Calculated properties

interstitial C at the Σ3 (111)[1-10] symmetric tilt grain boundary in bcc Mo, one C atom per 0.17 nm² of boundary, pulled along its normal at 0 K with the lateral lattice held, 30-site bicrystal 4.5 Å across at its narrowest with boundaries 14 Å apart, strain counted from the clean bicrystal's length, tension positive
functional: GGA-PBEsol
normal component of stress at 0% extension: -5.7 GPa
normal component of stress at 3% extension: 6.7 GPa
normal component of stress at 6% extension: 16.4 GPa
normal component of stress at 9% extension: 24.0 GPa
normal component of stress at 12% extension: 29.8 GPa
normal component of stress at 15% extension: 34.1 GPa